{"compound": "a-InGaZnO4 (low density, 4.75 g/cc)", "system": "O atom (bonded to 1 In and 2 Ga; 3.07 Å from the defect) at interstitial H (charge +1; as a hydroxyl; nearest metals Ga at 2.4 Å, In at 2.7 Å, Ga at 3.3 Å, Zn at 3.5 Å and Ga at 3.7 Å)", "method": "r²SCAN", "remark": "not checked against measurements; a learned potential made the glass; without the cell's charged background, about 0.2 eV higher per unit of positive charge; with the core hole its sign may differ", "initial-state O 1s binding-energy shift (relative to its element's mean in the defect-free film) [eV]": -0.21, "initial-state O 1s binding-energy shift (relative to the same atom without the defect) [eV]": 0.04}
{"compound": "amorphous In-Ga-Zn-O (In:Ga:Zn = 5:1:6)", "system": "O atom (neighbours Ga at 1.86 Å (which has 4 O), Zn at 1.99 Å (4 O), Zn at 1.99 Å (4 O), In at 2.24 Å (6 O)), defect-free quenched configuration #3", "method": "r²SCAN", "remark": "not checked against measurements; a learned potential made the glass", "initial-state O 1s binding-energy shift (relative to its element's mean in the defect-free film) [eV]": 0.14}
{"compound": "a-Ga-Zn-O (cation ratio Ga:Zn = 1:1)", "system": "O atom (bonded to 1 Ga and 3 Zn; 3.14 Å from the defect) at an O vacancy (charge 0; the missing O was bonded to 3 Ga; nearest metals Ga at 1.5 Å, Ga at 1.7 Å, Ga at 2.7 Å, Zn at 3.1 Å and Zn at 3.2 Å)", "method": "r²SCAN", "remark": "not checked against measurements; a learned potential made the glass; with the core hole its sign may differ", "initial-state O 1s binding-energy shift (relative to its element's mean in the defect-free film) [eV]": -0.17, "initial-state O 1s binding-energy shift (relative to the same atom without the defect) [eV]": -0.06}
{"compound": "amorphous In-Ga-Zn oxide (In:Ga:Zn = 2:1:2)", "system": "O atom (bonded to 1 In, 1 Ga and 1 Zn; 3.28 Å from the defect) at an O vacancy (charge 0; the missing O was bonded to 1 In, 1 Ga and 1 Zn; nearest metals Ga at 1.6 Å, Zn at 1.6 Å, In at 2.0 Å, In at 3.5 Å and Ga at 3.6 Å)", "method": "r²SCAN", "remark": "not checked against measurements; a learned potential made the glass; with the core hole its sign may differ", "initial-state O 1s binding-energy shift (relative to its element's mean in the defect-free film) [eV]": -0.36, "initial-state O 1s binding-energy shift (relative to the same atom without the defect) [eV]": -0.03}
{"compound": "amorphous In-Ga-Zn-O (In:Ga:Zn = 10:1:1)", "system": "O atom (bonded to 4 In; 3.99 Å from the defect) at interstitial H (charge -1; as H on metal; nearest metals In at 1.9 Å, In at 2.3 Å, In at 2.9 Å, Ga at 3.1 Å and Ga at 3.4 Å)", "method": "r²SCAN", "remark": "not checked against measurements; a learned potential made the glass; usually not the lowest form at this charge; without the cell's charged background, about 0.2 eV higher per unit of positive charge; with the core hole its sign may differ", "initial-state O 1s binding-energy shift (relative to its element's mean in the defect-free film) [eV]": 0.23, "initial-state O 1s binding-energy shift (relative to the same atom without the defect) [eV]": 0.17}
{"compound": "a-Ga-Zn-O (cation ratio Ga:Zn = 2:1)", "system": "O atom (bonded to 2 Ga and 1 Zn; 2.63 Å from the defect) at an O vacancy holding one H (charge -1; as H on metal; the missing O was bonded to 3 Ga; nearest metals Ga at 1.8 Å, Ga at 2.4 Å, Ga at 2.5 Å, Ga at 2.6 Å and Zn at 3.0 Å)", "method": "r²SCAN", "remark": "not checked against measurements; a learned potential made the glass; metals trap two of the electrons, and in HSE06 such forms are almost never as stable as charge +1; without the cell's charged background, about 0.2 eV higher per unit of positive charge; with the core hole its sign may differ", "initial-state O 1s binding-energy shift (relative to its element's mean in the defect-free film) [eV]": -1.14, "initial-state O 1s binding-energy shift (relative to the same atom without the defect) [eV]": -0.20}
{"compound": "amorphous In-Ga-Zn-O (In:Ga:Zn = 1:3:6)", "system": "O atom (bonded to 1 Ga and 2 Zn; 3.91 Å from the defect) at interstitial H (charge +1; as a hydroxyl; nearest metals Ga at 2.4 Å, Zn at 2.6 Å, Zn at 2.7 Å, Zn at 2.8 Å and Ga at 3.2 Å)", "method": "r²SCAN", "remark": "not checked against measurements; a learned potential made the glass; without the cell's charged background, about 0.2 eV higher per unit of positive charge; with the core hole its sign may differ", "initial-state O 1s binding-energy shift (relative to its element's mean in the defect-free film) [eV]": -0.37, "initial-state O 1s binding-energy shift (relative to the same atom without the defect) [eV]": 0.07}
{"compound": "a-Ga-Zn-O (cation ratio Ga:Zn = 1:5)", "system": "O atom (bonded to 3 Zn; to 4 Zn without the defect; 2.72 Å from the defect) at an O vacancy holding two H (charge +2; as one H on metal and a hydroxyl; the missing O was bonded to 2 Ga and 1 Zn; nearest metals Ga at 1.4 Å, Zn at 1.9 Å, Ga at 2.3 Å, Zn at 3.6 Å and Zn at 3.6 Å)", "method": "r²SCAN", "remark": "not checked against measurements; a learned potential made the glass; includes a lasting rearrangement of the glass; without the cell's charged background, about 0.2 eV higher per unit of positive charge; with the core hole its sign may differ", "initial-state O 1s binding-energy shift (relative to its element's mean in the defect-free film) [eV]": -0.60, "initial-state O 1s binding-energy shift (relative to the same atom without the defect) [eV]": -0.56}
{"compound": "a-In-Ga-O (cation ratio In:Ga = 3:1)", "system": "O atom (bonded to 2 In and 1 Ga; 3.85 Å from the defect) at interstitial H (charge +1; as a hydroxyl; nearest metals In at 2.5 Å, In at 2.6 Å, In at 2.8 Å, In at 2.9 Å and In at 2.9 Å)", "method": "r²SCAN", "remark": "not checked against measurements; a learned potential made the glass; without the cell's charged background, about 0.2 eV higher per unit of positive charge; with the core hole its sign may differ", "initial-state O 1s binding-energy shift (relative to its element's mean in the defect-free film) [eV]": -0.54, "initial-state O 1s binding-energy shift (relative to the same atom without the defect) [eV]": 0.14}
{"compound": "amorphous In-Ga-Zn oxide (In:Ga:Zn = 1:1:2)", "system": "O atom (bonded to 2 In, 1 Ga and 1 Zn; to 1 In, 1 Ga and 1 Zn without the defect; 2.96 Å from the defect) at an O vacancy holding two H (charge 0; as two H on metals; the missing O was bonded to 1 In, 1 Ga and 2 Zn; nearest metals In at 1.9 Å, Zn at 2.4 Å, Zn at 2.4 Å, Ga at 2.7 Å and Zn at 3.4 Å)", "method": "r²SCAN", "remark": "not checked against measurements; a learned potential made the glass; includes a lasting rearrangement of the glass; with the core hole its sign may differ", "initial-state O 1s binding-energy shift (relative to its element's mean in the defect-free film) [eV]": 0.25, "initial-state O 1s binding-energy shift (relative to the same atom without the defect) [eV]": 0.47}
{"compound": "a-In-Ga-O (cation ratio In:Ga = 2:1)", "system": "O atom (bonded to 2 In and 2 Ga; 2.44 Å from the defect) at interstitial H (charge +1; as a hydroxyl; nearest metals Ga at 2.4 Å, In at 2.4 Å, Ga at 2.6 Å, Ga at 2.6 Å and In at 2.8 Å)", "method": "r²SCAN", "remark": "not checked against measurements; a learned potential made the glass; includes a lasting rearrangement of the glass; without the cell's charged background, about 0.2 eV higher per unit of positive charge; with the core hole its sign may differ", "initial-state O 1s binding-energy shift (relative to its element's mean in the defect-free film) [eV]": 0.24, "initial-state O 1s binding-energy shift (relative to the same atom without the defect) [eV]": 0.18}
{"compound": "a-In-Ga-O (cation ratio In:Ga = 1:1)", "system": "O atom (bonded to 2 In and 1 Ga; to 3 In and 1 Ga without the defect; 3.13 Å from the defect) at an O vacancy (charge 0; the missing O was bonded to 1 In and 2 Ga; nearest metals Ga at 1.4 Å, Ga at 1.6 Å, In at 2.6 Å, In at 3.8 Å and In at 3.9 Å)", "method": "r²SCAN", "remark": "not checked against measurements; a learned potential made the glass; with the core hole its sign may differ", "initial-state O 1s binding-energy shift (relative to its element's mean in the defect-free film) [eV]": -0.23, "initial-state O 1s binding-energy shift (relative to the same atom without the defect) [eV]": -0.34}
{"compound": "non-crystalline Ga2O3", "system": "O atom (bonded to 3 Ga; 3.36 Å from the defect) at an O vacancy holding one H (charge -1; as H on metal; the missing O was bonded to 4 Ga; nearest metals Ga at 1.9 Å, Ga at 2.1 Å, Ga at 2.2 Å, Ga at 2.3 Å and Ga at 3.2 Å)", "method": "r²SCAN", "remark": "not checked against measurements; a learned potential made the glass; metals trap two of the electrons, and in HSE06 such forms are almost never as stable as charge +1; without the cell's charged background, about 0.2 eV higher per unit of positive charge; with the core hole its sign may differ", "initial-state O 1s binding-energy shift (relative to its element's mean in the defect-free film) [eV]": -0.07, "initial-state O 1s binding-energy shift (relative to the same atom without the defect) [eV]": 0.22}
{"compound": "a-In-Zn-O (cation ratio In:Zn = 1:1)", "system": "O atom (bonded to 1 In and 3 Zn; 2.86 Å from the defect) at interstitial H (charge +1; as a hydroxyl; nearest metals Zn at 2.5 Å, Zn at 2.5 Å, In at 2.8 Å, In at 2.9 Å and In at 3.1 Å)", "method": "r²SCAN", "remark": "not checked against measurements; a learned potential made the glass; without the cell's charged background, about 0.2 eV higher per unit of positive charge; with the core hole its sign may differ", "initial-state O 1s binding-energy shift (relative to its element's mean in the defect-free film) [eV]": 0.61, "initial-state O 1s binding-energy shift (relative to the same atom without the defect) [eV]": 0.01}